First-principles data

Compound & Symmetry & Method & Calculated band gap Eg [eV] \\
\hline
Hf2TiNi4Sb4 & I-42m & HSE06 & 0.7 \\